Within BEEF-vdW on rev-vdW-DF2 geometries, an ordered monolayer of the phosphonic acid C18H39O3P (R-PO(OH)2 → RPO3H* + H*, R = octadecyl, H* on a surface anion) on adsorbate-free rutile-type TiO2(110) (5.23 molecules per nm², 2 per cell) (remark: this kind of calculation missed its lab check; sensitive to the slab's thickness; such changes were mostly too negative; not every molecule is bonded to the surface; protons moved, so the layer isn't quite the equation's product) is found to have a change in work function on coating (the step in the vacuum level, with no band bending) of -1.54 eV.